Simulation summary

orthorhombic Ca3Mg11 (Immm)
functional: r2SCAN
colour parameter L*: 91
CIELAB red-green coordinate a*: 0.00
b*: 1
C*: 1